Simulation summary

Cs2O8IBr [No. 119]
functional: mBEEF
remark: doubtful: it includes the strain energy of another functional's geometry
energy of mixing from CsO4Br and CsO4I in the I41/amd structure: 1.018 meV/atom